Calculated properties

[MS-B86bl] V3Ag [Cmmm]: DOS within ~0.2 eV of EF = 1.085 states/eV per atom, average Fermi velocity = 2.761 10⁵ m/s
[SOGGA11] BaCa [R-3m]: DOS within ~0.2 eV of EF = 1.748 states/eV per atom, average Fermi velocity = 2.358 10⁵ m/s, direction-averaged ωp = 2.076 eV, intraband plasma frequency ωp (E ∥ ab) = 2.292 eV, ħω_p,c = 1.557 eV, mean ρ0 × λ over crystal directions = 32.73 10⁻¹⁶ Ω m²
[HSE03] Y3AuAl3Ge2 [P-62m]: DOS within ~0.2 eV of EF = 0.409 states/eV per atom
[DFT (LDA)] Sc6AlSn [P4/mmm]: DOS within ~0.2 eV of EF = 1.732 states/eV per atom
[DFT-PBEsol] ScZrZn2 [P4/mmm]: DOS within ~0.2 eV of EF = 0.918 states/eV per atom, average Fermi velocity = 2.276 10⁵ m/s, modulus of rigidity (Hill average) = 42.49 GPa, E_Hill = 111.5 GPa, single-crystal elastic constant C11 = 124.8 GPa, single-crystal elastic constant C12 = 84.55 GPa
[LDA (VWN)] Mo2AlRh [I4/mmm]: DOS within ~0.2 eV of EF = 0.613 states/eV per atom, average Fermi velocity = 5.336 10⁵ m/s
[r2SCAN+D3(BJ)-ATM] TaPt8 [I4/mmm], +0.8% [100] uniaxial strain: DOS within ~0.2 eV of EF = 0.819 states/eV per atom, strain energy per atom = 0.647 meV/atom, uniaxial tensile stress (negative in compression) = 1.741 GPa
[DFT-r2SCAN] RhCo3Al4 [P4/mmm]: DOS within ~0.2 eV of EF = 0.448 states/eV per atom
[r2SCAN+SOC] WTaCu2 [P-6m2]: DOS within ~0.2 eV of EF = 0.663 states/eV per atom, average Fermi velocity = 4.426 10⁵ m/s
[DFT-PBEsol] Ta3MoW4 [P4/mmm]: DOS within ~0.2 eV of EF = 0.483 states/eV per atom, modulus of rigidity (Hill average) = 110.9 GPa, E_Hill = 293.1 GPa, single-crystal elastic constant C11 = 445.4 GPa, single-crystal elastic constant C12 = 194.3 GPa, single-crystal elastic constant C13 = 185.4 GPa
[DFT (LDA)] HfGe [P63/mmc]: DOS within ~0.2 eV of EF = 0.127 states/eV per atom
[optB86b-vdW] MgLa2N2 [I4/mmm]: DOS within ~0.2 eV of EF = 0.379 states/eV per atom
[TASK] AuCu I, +1% [110] uniaxial strain: DOS within ~0.2 eV of EF = 0.271 states/eV per atom, average Fermi velocity = 10.71 10⁵ m/s
[r2SCAN-L] Zr4AgAl3 [I4/mmm]: DOS within ~0.2 eV of EF = 0.835 states/eV per atom
[DFT-HSE06] HgScAu2Si2 [P-6m2], (0001) biaxial strain, ε = +4.5%: DOS within ~0.2 eV of EF = 0.259 states/eV per atom, strain energy per atom = 37.33 meV/atom, average in-plane stress (σxx + σyy)/2 (tensile > 0) = 6.564 GPa
[SCAN] MgPt2Zn2Ga2 [R-3m]: DOS within ~0.2 eV of EF = 0.227 states/eV per atom